First-principles data

According to PBEsol, CrCu4Rh2Pd [P-4m2, tetragonal] has a theoretical band gap of 0.00 eV.

According to r²SCAN, CoSnF6 [I4/m, tetragonal] ((001)-layered antiferromagnetic order) (remark: doubtful: the run may have ended in a false, metastable or unconverged electronic or spin state) has an energy relative to the ferromagnetically initialized state of -5.13 meV per Co atom.